First-principles data

| formula | symmetry | case | theory | result |
|---|---|---|---|---|
| SrIn₂I₄ | C2/m, no. 12 | (100) facet, 18.2 Å thick | DFT (PBEsol) | surface energy γ 0.06 J/m2 |
| perovskite YGaO₃ | Pnma, no. 62 | - | hybrid DFT (HSE06) | computed largest energy gap near the Fermi level 5.831 eV; computed energy of the lowest unoccupied state relative to the highest occupied state 5.831 eV |